Simulation summary

compound	system	method	remark	net Pt deposition per ALD cycle at 100 °C [atoms/nm²]	net Si deposition per ALD cycle at 100 °C [atoms/nm²]
thermal ALD of PtSi on Si-terminated PtSi(011) (axes b < a < c) from Pt(PF3)4, then SiH3CH3	doses: 10 Pa for 2 s then 100 Pa for 10 s, with 5 s purges	a mean-field microkinetic model on rev-vdW-DF2 (worse than guessing on published processes)	this model missed its lab check; growth from the precursor alone may be false; saturation is unsure, as dense layers rebuild the surface; no growth of PtSi, with solid SiC favoured; that may be false, as this functional puts deposition too far uphill; not yet steady	0.00	0.00